Calculated properties

cubic WS3 (Pm-3m, #221), uniaxial strain ε = +0.5% along [111] / GFN1-xTB (tight binding) (remark: doubtful: the k-mesh, or the interpolation on it, may be too coarse) / volume 25.4 Å³/atom
tetragonal Ni3In (I4/mmm, #139) / r2SCAN / bulk modulus 175 GPa
cubic LiLuPdGe (F-43m, #216) / MS1 / formation energy -0.78 eV/atom
MnFe2Si3 (Cmmm) / MS-B86bl / magnetic moment 0.77 μB/atom